First-principles data

α-Al2O3 in R-3c, F on O's site next to interstitial H, charge -1, spin 1/2, about C1 symmetry, nucleus: Al with 5 O at 1.85 to 2.13 Å, with the most spin by PBEsol on HSE06 geometries (remark: this charge is never the stable one; the isotropic part lacks core polarization) -> isotropic ²⁷Al HFCC 893 MHz, ²⁷Al dipolar hyperfine coupling b (A∥ = a_iso + 2b) 24.5 MHz
2H-AlN, v_{N}, charge -2, spin 1/2, about Cs symmetry, nucleus: Al with 3 N at 1.93 to 1.96 Å, 2.74 Å from the atom with the most spin by PBEsol on HSE06 geometries (remark: rough, as it's sensitive to the k-mesh; the isotropic part lacks core polarization) -> isotropic ²⁷Al HFCC 4.44 MHz, ²⁷Al dipolar hyperfine coupling b (A∥ = a_iso + 2b) -2.52 MHz
alpha-quartz SiO2 in P3221, Al on Si's site, charge 0, spin 1/2, about C1 symmetry, nucleus: Al with 4 O at 1.69 to 1.83 Å, part of the defect, 1.83 Å from the atom with the most spin by r2SCAN on HSE06 geometries (remark: HSE06, which gave the structure, may spread the hole too far; the isotropic part lacks core polarization) -> isotropic ²⁷Al HFCC -25.3 MHz, ²⁷Al dipolar hyperfine coupling b (A∥ = a_iso + 2b) 0.36 MHz
HfZrO4 in Pc, Al on Hf's site, polar orthorhombic phase, Hf and Zr in alternate (001) planes, charge +1, spin 1, about C1 symmetry, nucleus: Al with 5 O at 1.84 to 1.94 Å, part of the defect, 1.94 Å from the atom with the most spin by PBEsol on HSE06 geometries (remark: a lower, rearranged state exists; the isotropic part lacks core polarization) -> isotropic ²⁷Al HFCC -13.2 MHz, ²⁷Al dipolar hyperfine coupling b (A∥ = a_iso + 2b) -0.24 MHz
diamond cubic Si in Fd-3m, Al on Si's site next to interstitial Fe, charge +1, spin 2, about Cs symmetry, nucleus: Al with 4 Si at 2.37 to 2.51 Å and 1 Fe at 2.45 Å, part of the defect, 2.45 Å from the atom with the most spin by DD-PBE0 on HSE06 geometries (remark: the isotropic part lacks core polarization) -> isotropic ²⁷Al HFCC -4.63 MHz, ²⁷Al dipolar hyperfine coupling b (A∥ = a_iso + 2b) 1.42 MHz
wurtzite ZnO, Al_{Zn}-v_{Zn} pair, charge 0, spin 1/2, about C1 symmetry, nucleus: Al with 4 O at 1.73 to 1.80 Å, part of the defect, 5.26 Å from the atom with the most spin by HSE (remark: the isotropic part lacks core polarization) -> isotropic ²⁷Al HFCC -0.17 MHz, ²⁷Al dipolar hyperfine coupling b (A∥ = a_iso + 2b) 0.14 MHz